First-principles data

We ran PBEsol on Mg₂GeO₄ (magnesium orthogermanate) (I-42d, tetragonal) and found that its calculated electronic band gap is 3.3 eV. Experimentally, Mg2GeO4 (spinel, Fd-3m) has an optical gap of 5.1 eV (film, spectroscopic ellipsometry).

When CoReSi (P-62m, hexagonal) is calculated with OFR2, the calculated electronic band gap is 0.0 eV.

We ran r2SCANh+SOC on GeH₂Br₂ (dibromogermane) (C2/m, monoclinic) (constrained to the GeH₂Cl₂ lattice) and found that its calculated electronic band gap is 3.2 eV.

When NiSc₂Li (P4/mmm, tetragonal) (constrained to the MgSc₂Ni lattice) is calculated with PBEsol, the calculated electronic band gap is 0.0 eV.